| compound | symmetry | functional | imaginary part of the interband dielectric function at 3 eV | imaginary part of the interband dielectric function at 5 eV |
|---|---|---|---|---|
| MgAuZn | P-62m | r²SCAN | 4.1 | 2.7 |
| Co₂Al₂Si | #164 | r²SCAN | 8.2 | 12 |